crystal	symmetry	case	theory	result
Nb3WC4	R-3m	-	r²SCAN+SOC	electronic DOS in a window of about ±0.4 eV centered on the Fermi energy 0.365 states/eV per atom
La2Pd4Ge3Si	P-4m2	In_Pd (site 1 of 3), site fraction 1/16	r²SCAN+SOC	electronic DOS in a window of about ±0.4 eV centered on the Fermi energy 0.440 states/eV per atom
Pt2CuAl	P4/mmm	Sn_Al, site fraction 1/8	HISS	electronic DOS in a window of about ±0.4 eV centered on the Fermi energy 0.176 states/eV per atom
TiO	P-62m	Cr_Ti (3-fold site), site fraction 1/18	r²SCAN+rVV10	electronic DOS in a window of about ±0.4 eV centered on the Fermi energy 0.225 states/eV per atom; spin polarisation of the electronic states near the Fermi level 28.84 %; total spin magnetic moment of the cell 2.274 μ_B